PBEsol (partly with r2SCAN force constants) + T-matrix and Boltzmann transport predicts that calcium on the zinc site (Ca$_{Zn}$) in B4 zinc oxide (neutral point defects, number density 1·10²⁰ cm⁻³) (remark: the same calculation in r2SCAN missed its lab check; the longest shear waves are probably too slow) has a mean phonon-defect scattering rate τ⁻¹ at a frequency of 0.5 THz of 0.063 ns⁻¹ and a mean phonon-defect scattering rate τ⁻¹ at a frequency of 1 THz of 0.75 ns⁻¹.
r2SCAN + T-matrix and Boltzmann transport predicts that substitutional titanium (Ti$_{C}$) in cubic diamond (carbon) (neutral point defects, number density 1·10²⁰ cm⁻³) (remark: this method missed its lab check) has a mean phonon-defect scattering rate τ⁻¹ at a frequency of 4 THz of 0.97 ns⁻¹, a mean phonon-defect scattering rate τ⁻¹ at a frequency of 6 THz of 18 ns⁻¹, a mean phonon-defect scattering rate τ⁻¹ at a frequency of 8 THz of 100 ns⁻¹, a mean phonon-defect scattering rate τ⁻¹ at a frequency of 12 THz of 160 ns⁻¹, a mean phonon-defect scattering rate τ⁻¹ at a frequency of 16 THz of 150 ns⁻¹ and a mean phonon-defect scattering rate τ⁻¹ at a frequency of 24 THz of 140 ns⁻¹.
HSE06 (partly with r2SCAN force constants) + T-matrix and Boltzmann transport gives sodium on the silicon site (Na$_{Si}$) in 4H-silicon carbide (4H, Si(k) site, q = -3, defect concentration 1×10²⁰ cm⁻³, free-carrier scattering neglected) (remark: the same calculation in r2SCAN missed its lab check on dopants that give free carriers; the defect's scattering is probably a little low; from a small supercell, whose images affect the defect strongly) a mean phonon-defect scattering rate τ⁻¹ at a frequency of 2 THz of 0.26 ns⁻¹, a mean phonon-defect scattering rate τ⁻¹ at a frequency of 3 THz of 1.4 ns⁻¹, a mean phonon-defect scattering rate τ⁻¹ at a frequency of 4 THz of 5.5 ns⁻¹, a mean phonon-defect scattering rate τ⁻¹ at a frequency of 6 THz of 250 ns⁻¹, a mean phonon-defect scattering rate τ⁻¹ at a frequency of 8 THz of 110 ns⁻¹ and a mean phonon-defect scattering rate τ⁻¹ at a frequency of 12 THz of 110 ns⁻¹.
PBEsol (partly with r2SCAN force constants) + T-matrix and Boltzmann transport gives arsenic on the indium site (As$_{In}$) in wurtzite indium nitride (defect charge +2, concentration 1e20 cm⁻³, carrier-phonon scattering not included) (remark: the same calculation in r2SCAN missed its lab check on dopants that give free carriers; the defect's scattering is probably a little low; the host's gap nearly or wholly closes in this functional) a mean phonon-defect scattering rate τ⁻¹ at a frequency of 0.5 THz of 0.012 ns⁻¹, a mean phonon-defect scattering rate τ⁻¹ at a frequency of 1 THz of 0.20 ns⁻¹, a mean phonon-defect scattering rate τ⁻¹ at a frequency of 1.5 THz of 1.1 ns⁻¹, a mean phonon-defect scattering rate τ⁻¹ at a frequency of 2 THz of 4.8 ns⁻¹, a mean phonon-defect scattering rate τ⁻¹ at a frequency of 3 THz of 40 ns⁻¹ and a mean phonon-defect scattering rate τ⁻¹ at a frequency of 4 THz of 63 ns⁻¹.
HSE06 (partly with r2SCAN force constants) + T-matrix and Boltzmann transport predicts that Fe on In's site in bixbyite In2O3 [Ia-3] (S6-symmetric In site, neutral, 5 unpaired electrons, 1e20 defects/cm³) (remark: the same calculation in r2SCAN missed its lab check; leaves out scattering by the defect's spin or reorientation) has a mean phonon-defect scattering rate τ⁻¹ at a frequency of 0.5 THz of 0.0050 ns⁻¹, a mean phonon-defect scattering rate τ⁻¹ at a frequency of 1 THz of 0.080 ns⁻¹, a mean phonon-defect scattering rate τ⁻¹ at a frequency of 1.5 THz of 0.42 ns⁻¹, a mean phonon-defect scattering rate τ⁻¹ at a frequency of 2 THz of 1.4 ns⁻¹, a mean phonon-defect scattering rate τ⁻¹ at a frequency of 3 THz of 15 ns⁻¹ and a mean phonon-defect scattering rate τ⁻¹ at a frequency of 4 THz of 20 ns⁻¹.
PBEsol (partly with r2SCAN force constants) + T-matrix and Boltzmann transport predicts that phosphorus on the boron site (P$_{B}$) in cubic boron arsenide (defect charge +2, concentration 1e20 cm⁻³, carrier-phonon scattering not included) (remark: the same calculation in r2SCAN missed its lab check on dopants that give free carriers; from a small supercell, whose images affect the defect strongly) has a mean phonon-defect scattering rate τ⁻¹ at a frequency of 1.5 THz of 0.077 ns⁻¹, a mean phonon-defect scattering rate τ⁻¹ at a frequency of 2 THz of 0.30 ns⁻¹, a mean phonon-defect scattering rate τ⁻¹ at a frequency of 3 THz of 3.2 ns⁻¹, a mean phonon-defect scattering rate τ⁻¹ at a frequency of 4 THz of 47 ns⁻¹, a mean phonon-defect scattering rate τ⁻¹ at a frequency of 6 THz of 31 ns⁻¹ and a mean phonon-defect scattering rate τ⁻¹ at a frequency of 8 THz of 16 ns⁻¹.
PBEsol (partly with r2SCAN force constants) + T-matrix and Boltzmann transport predicts that magnesium on the gallium site (Mg$_{Ga}$) in cubic gallium arsenide (defect charge -1, concentration 1e20 cm⁻³, carrier-phonon scattering not included) (remark: the same calculation in r2SCAN missed its lab check on dopants that give free carriers; the defect's scattering is probably a little low) has a mean phonon-defect scattering rate τ⁻¹ at a frequency of 0.5 THz of 0.036 ns⁻¹, a mean phonon-defect scattering rate τ⁻¹ at a frequency of 1 THz of 0.74 ns⁻¹, a mean phonon-defect scattering rate τ⁻¹ at a frequency of 1.5 THz of 9.5 ns⁻¹, a mean phonon-defect scattering rate τ⁻¹ at a frequency of 2 THz of 38 ns⁻¹, a mean phonon-defect scattering rate τ⁻¹ at a frequency of 3 THz of 24 ns⁻¹ and a mean phonon-defect scattering rate τ⁻¹ at a frequency of 4 THz of 6.1 ns⁻¹.
r2SCAN + T-matrix and Boltzmann transport gives lanthanum on the gallium site (La$_{Ga}$) in monoclinic gallium oxide (oct. Ga site, uncharged, defect conc. 1E20/cm³) (remark: this method missed its lab check; the longest shear waves are probably too slow) a mean phonon-defect scattering rate τ⁻¹ at a frequency of 1 THz of 4.5 ns⁻¹.
r2SCAN + T-matrix and Boltzmann transport predicts that nitrogen in an interstitial position (N$_{i}$) in magnesium oxide [Fm$\bar{3}$m] (defect charge -1, concentration 1e20 cm⁻³, carrier-phonon scattering not included) (remark: this method missed its lab check on dopants that give free carriers; the defect's scattering is probably a little low; rough, as an atom is too loosely held to be harmonic) has a mean phonon-defect scattering rate τ⁻¹ at a frequency of 2 THz of 15 ns⁻¹, a mean phonon-defect scattering rate τ⁻¹ at a frequency of 3 THz of 260 ns⁻¹, a mean phonon-defect scattering rate τ⁻¹ at a frequency of 4 THz of 140 ns⁻¹, a mean phonon-defect scattering rate τ⁻¹ at a frequency of 6 THz of 150 ns⁻¹, a mean phonon-defect scattering rate τ⁻¹ at a frequency of 8 THz of 200 ns⁻¹ and a mean phonon-defect scattering rate τ⁻¹ at a frequency of 12 THz of 220 ns⁻¹.
HSE06 (partly with r2SCAN force constants) + T-matrix and Boltzmann transport predicts that Hf on In's site in ZnInGaO4 [R3m] (ordered model, charge +1, no free-carrier scattering, 1e20 defects/cm³) (remark: the same calculation in r2SCAN missed its lab check on dopants that give free carriers; the defect's scattering is probably a little low; the real, disordered material conducts heat much less well) has a mean phonon-defect scattering rate τ⁻¹ at a frequency of 0.5 THz of 0.0077 ns⁻¹, a mean phonon-defect scattering rate τ⁻¹ at a frequency of 1 THz of 0.15 ns⁻¹, a mean phonon-defect scattering rate τ⁻¹ at a frequency of 1.5 THz of 28 ns⁻¹, a mean phonon-defect scattering rate τ⁻¹ at a frequency of 2 THz of 2.4 ns⁻¹, a mean phonon-defect scattering rate τ⁻¹ at a frequency of 3 THz of 49 ns⁻¹ and a mean phonon-defect scattering rate τ⁻¹ at a frequency of 4 THz of 52 ns⁻¹.
r2SCAN + T-matrix and Boltzmann transport gives germanium on the silicon site (Ge$_{Si}$) in β-silicon nitride (neutral point defects, number density 1·10²⁰ cm⁻³) (remark: this method missed its lab check; this method makes the pure crystal's conductivity far too high) a mean phonon-defect scattering rate τ⁻¹ at a frequency of 2 THz of 0.50 ns⁻¹, a mean phonon-defect scattering rate τ⁻¹ at a frequency of 3 THz of 5.6 ns⁻¹, a mean phonon-defect scattering rate τ⁻¹ at a frequency of 4 THz of 18 ns⁻¹, a mean phonon-defect scattering rate τ⁻¹ at a frequency of 6 THz of 150 ns⁻¹, a mean phonon-defect scattering rate τ⁻¹ at a frequency of 8 THz of 100 ns⁻¹ and a mean phonon-defect scattering rate τ⁻¹ at a frequency of 12 THz of 91 ns⁻¹.
PBEsol (partly with r2SCAN force constants) + T-matrix and Boltzmann transport predicts that phosphorus in an interstitial position (P$_{i}$) in zincblende Ge$_{0.5}$Si$_{0.5}$ (ordered model, q = +1, n$_{def}$ = 1×10²⁰ cm⁻³, without phonon-carrier scattering) (remark: the same calculation in r2SCAN missed its lab check on dopants that give free carriers; from a small supercell, whose images affect the defect strongly; the real, disordered material conducts heat much less well; the force constants are rough) has a mean phonon-defect scattering rate τ⁻¹ at a frequency of 0.5 THz of 0.0086 ns⁻¹, a mean phonon-defect scattering rate τ⁻¹ at a frequency of 1 THz of 0.18 ns⁻¹, a mean phonon-defect scattering rate τ⁻¹ at a frequency of 1.5 THz of 2.8 ns⁻¹, a mean phonon-defect scattering rate τ⁻¹ at a frequency of 2 THz of 110 ns⁻¹, a mean phonon-defect scattering rate τ⁻¹ at a frequency of 3 THz of 87 ns⁻¹ and a mean phonon-defect scattering rate τ⁻¹ at a frequency of 4 THz of 120 ns⁻¹.
r2SCAN + T-matrix and Boltzmann transport predicts that Li on Ge's site in diamond-cubic Ge [Fd-3m] (charge -1, 2 unpaired electrons, no free-carrier scattering, 1e20 defects/cm³) (remark: this method missed its lab check on dopants that give free carriers; leaves out scattering by the defect's spin or reorientation; rough, as its electronic state depends on the k-points; rough, as an atom is too loosely held to be harmonic) has a mean phonon-defect scattering rate τ⁻¹ at a frequency of 0.5 THz of 0.28 ns⁻¹, a mean phonon-defect scattering rate τ⁻¹ at a frequency of 1 THz of 7.5 ns⁻¹, a mean phonon-defect scattering rate τ⁻¹ at a frequency of 1.5 THz of 160 ns⁻¹, a mean phonon-defect scattering rate τ⁻¹ at a frequency of 2 THz of 110 ns⁻¹, a mean phonon-defect scattering rate τ⁻¹ at a frequency of 3 THz of 86 ns⁻¹ and a mean phonon-defect scattering rate τ⁻¹ at a frequency of 4 THz of 140 ns⁻¹.
HSE06 (partly with r2SCAN force constants) + T-matrix and Boltzmann transport predicts that Mo on B's site in zinc-blende BP [F-43m] (charge +1, 2 unpaired electrons, no free-carrier scattering, 1e20 defects/cm³) (remark: the same calculation in r2SCAN missed its lab check on dopants that give free carriers; leaves out scattering by the defect's spin or reorientation; from a small supercell, whose images affect the defect strongly) has a mean phonon-defect scattering rate τ⁻¹ at a frequency of 1.5 THz of 0.66 ns⁻¹, a mean phonon-defect scattering rate τ⁻¹ at a frequency of 2 THz of 3.5 ns⁻¹, a mean phonon-defect scattering rate τ⁻¹ at a frequency of 3 THz of 780 ns⁻¹, a mean phonon-defect scattering rate τ⁻¹ at a frequency of 4 THz of 53 ns⁻¹, a mean phonon-defect scattering rate τ⁻¹ at a frequency of 6 THz of 110 ns⁻¹ and a mean phonon-defect scattering rate τ⁻¹ at a frequency of 8 THz of 170 ns⁻¹.
r2SCAN + T-matrix and Boltzmann transport gives sulfur on the nitrogen site (S$_{N}$) in wurtzite aluminum nitride [P6$_3$mc] (defect charge +1, concentration 1e20 cm⁻³, carrier-phonon scattering not included) (remark: this method missed its lab check on dopants that give free carriers; the defect's scattering is probably a little low) a mean phonon-defect scattering rate τ⁻¹ at a frequency of 2 THz of 0.20 ns⁻¹, a mean phonon-defect scattering rate τ⁻¹ at a frequency of 3 THz of 1.5 ns⁻¹, a mean phonon-defect scattering rate τ⁻¹ at a frequency of 4 THz of 9.3 ns⁻¹, a mean phonon-defect scattering rate τ⁻¹ at a frequency of 6 THz of 150 ns⁻¹, a mean phonon-defect scattering rate τ⁻¹ at a frequency of 8 THz of 95 ns⁻¹ and a mean phonon-defect scattering rate τ⁻¹ at a frequency of 12 THz of 78 ns⁻¹.
r2SCAN + T-matrix and Boltzmann transport gives a vacancy on the O sublattice of α-alumina [R$\bar{3}$c] (defect charge +2, concentration 1e20 cm⁻³, carrier-phonon scattering not included) (remark: this method missed its lab check on dopants that give free carriers; the defect's scattering is probably a little low; a lower structure may have been missed; this charge state may not be the stable one) a mean phonon-defect scattering rate τ⁻¹ at a frequency of 2 THz of 0.99 ns⁻¹, a mean phonon-defect scattering rate τ⁻¹ at a frequency of 3 THz of 5.3 ns⁻¹, a mean phonon-defect scattering rate τ⁻¹ at a frequency of 4 THz of 17 ns⁻¹, a mean phonon-defect scattering rate τ⁻¹ at a frequency of 6 THz of 81 ns⁻¹, a mean phonon-defect scattering rate τ⁻¹ at a frequency of 8 THz of 120 ns⁻¹ and a mean phonon-defect scattering rate τ⁻¹ at a frequency of 12 THz of 160 ns⁻¹.
HSE06 (partly with r2SCAN force constants) + T-matrix and Boltzmann transport predicts that molybdenum on the aluminum site (Mo$_{Al}$) in zincblende aluminum arsenide [F$\bar{4}$3m] (charge state +1, 2 unpaired electrons, free-carrier scattering neglected, defect concentration 1 × 10²⁰ cm⁻³) (remark: the same calculation in r2SCAN missed its lab check on dopants that give free carriers; the defect's scattering is probably a little low; leaves out scattering by the defect's spin or reorientation) has a mean phonon-defect scattering rate τ⁻¹ at a frequency of 0.5 THz of 0.024 ns⁻¹, a mean phonon-defect scattering rate τ⁻¹ at a frequency of 1 THz of 0.47 ns⁻¹, a mean phonon-defect scattering rate τ⁻¹ at a frequency of 1.5 THz of 3.9 ns⁻¹, a mean phonon-defect scattering rate τ⁻¹ at a frequency of 2 THz of 51 ns⁻¹, a mean phonon-defect scattering rate τ⁻¹ at a frequency of 3 THz of 59 ns⁻¹ and a mean phonon-defect scattering rate τ⁻¹ at a frequency of 4 THz of 50 ns⁻¹.
r2SCAN + T-matrix and Boltzmann transport gives interstitial B in zinc-blende InP [F-43m] (charge +1, no free-carrier scattering, 1e20 defects/cm³) (remark: this method missed its lab check on dopants that give free carriers; the defect's scattering is probably a little low) a mean phonon-defect scattering rate τ⁻¹ at a frequency of 0.5 THz of 0.089 ns⁻¹, a mean phonon-defect scattering rate τ⁻¹ at a frequency of 1 THz of 4.5 ns⁻¹, a mean phonon-defect scattering rate τ⁻¹ at a frequency of 1.5 THz of 93 ns⁻¹, a mean phonon-defect scattering rate τ⁻¹ at a frequency of 2 THz of 49 ns⁻¹ and a mean phonon-defect scattering rate τ⁻¹ at a frequency of 3 THz of 36 ns⁻¹.